VASP (RPBE) run on palladium (111) held at 200 °C finished: d-band centre (εd) = -1.54 eV, energy change of the most favourable swap with the second atomic layer = 0.00 eV, CO–metal stretching vibration frequency in the atop geometry = 443 cm^-1, thermal desorption temperature = 502 K
r2SCAN+rVV10 run on rhombohedral LiTlO₂ [#166] finished: heat of formation = -0.80 eV atom⁻¹
r²SCAN run on orthorhombic La₂Ir₅B₄ [#69] finished: V/N = 14.5 Å³ per atom
r2SCAN+rVV10 run on CsNO2 [Imm2], (110) surface finished: surface energy γ = 0.08 J/m2
r²SCAN run on rhombohedral Pb₄Bi₃Te₉ [#166] finished: ρ = 7.58 g/cm^3, decomposition energy (negative if stable) = 38 meV/atom, cohesive energy Ec = 2.75 eV atom⁻¹, electronic DOS g(EF) = 0.27 per eV per atom
r2SCAN+rVV10 run on ScAs [P63/mmc] finished: net spin moment = 0.00 Bohr magnetons per atom
r2SCAN+rVV10 run on trigonal CsBaSrPt (0001) surface [#156] finished: surface energy γ = 0.23 J/m2
r²SCAN run on NdNiSb [P63mc] finished: ρ = 7.94 g/cm^3, electronic DOS g(EF) = 0.368 per eV per atom
r²SCAN run on orthorhombic Sc₂Zr₃IrPt₂ [#40] finished: heat of formation = -0.94 eV atom⁻¹
VASP (PBE) run on diamond NV⁻ (back-site Si) at strain ε = (−1, −1, +0.5)% finished: longitudinal zero-field splitting = 2888 MHz, zero-field splitting parameter E = 101 MHz, a_iso(¹³C) at C1 = 110 MHz
Our DFT code (r2SCAN) run on 4H polytype of SiC containing 10^17.8 Al dopant atoms/cm³ after growth at 1875 °C in a 10^−1.7 bar hydrogen ambient with anion share 1 (remark: hydrogen from H2 or its compound with the anion, whichever gives it the lower chemical potential) finished: log₁₀ of the free-hole density nh in cm⁻³ = 17.31, acceptor depth = 0.160 eV, log10 of the compensating charge concentration in cm⁻³ = 12.54, supersaturation Δμ = -1.76 eV
r²SCAN run on hexagonal ScNiAs [#189] finished: V/N = 15.2 Å³ per atom
vdW-DF3-opt2 run on trigonal La₂PI₂ [#164] finished: V/N = 34.6 Å³ per atom
Our DFT code (PBE) run on Au/Pt(111) finished: energy change of the most favourable swap with the second atomic layer = 0.21 eV, OH scaling-relation residual = 0.13 eV, oxygen reduction overvoltage = 0.723 V, electrochemical dissolution potential = 1.58 V
r²SCAN run on KCdAs [P4/nmm], neutral Cd vacancy, Cd-rich finished: formation enthalpy = 1.59 eV
HSE (32% exact exchange) run on S in strained Al₁₆Ga₃₀In₂N₄₈ (ε = +0.6%) finished: energy above the strain-free binary end members = 23 meV per cation
PBE run on BaPd5 [P6/mmm], (11-21) surface finished: surface energy γ = 1.08 J/m2
HSE06, with the vacuum from r2SCAN+rVV10 run on AuAlI4 [I-4], (100) surface finished: ionization energy (HSE06) = 6.31 eV, electron affinity χ calculated with HSE06 = 2.89 eV
r2SCAN+rVV10 run on tetragonal BaLuSb [#139] finished: largest atomic magnetic moment = 0.28 μB, saturation magnetization = 0.10 T, modulus of the electron spin polarization P(EF) = 56 %, ferromagnetic stabilization energy relative to the lowest competing magnetic order = 19 meV per magnetic atom
r2SCAN+rVV10 run on orthorhombic SrInS₂F [#59] finished: net spin moment = 0.00 Bohr magnetons per atom
Our DFT code (r2SCAN) run on GaP, doped with 10^17.3 cm⁻³ Be, grown at 1000 °C with anion share 0.3 finished: log₁₀ of the free-hole density nh in cm⁻³ = 17.26, supersaturation Δμ = -1.32 eV
PBEsol run on CsCl-type RuSi finished: net spin moment = 0.00 Bohr magnetons per atom
VASP (PBEsol with hybrid band edges) run on magnesium-doped GaAs containing 40 mol% AlAs, with a dopant concentration of 10^19 cm⁻³, grown at 650 °C and anion share 0.3 finished: log₁₀ of the free-hole density nh in cm⁻³ = 17.81, log10 of the compensating charge concentration in cm⁻³ = 18.53, supersaturation Δμ = 0.246 eV
VASP (PBEsol with hybrid band edges) run on WSe₂ doped to 10^18.3 cm⁻³ with niobium and grown at 480 °C with the anion chemical potential a fraction 0 of the way from the anion-poor to the anion-rich limit finished: log₁₀ of the free-hole density nh in cm⁻³ = 17.62, acceptor depth = 0.139 eV, supersaturation Δμ = -0.454 eV